{"formula": "Ta2NbGe6", "sg": "C222, orthorhombic", "xc": "SCAN", "remark": "doubtful: it includes the strain energy of another functional's geometry", "mixing energy relative to TaGe2 and NbGe2 in the P6222 structure [meV atom⁻¹]": -1.014}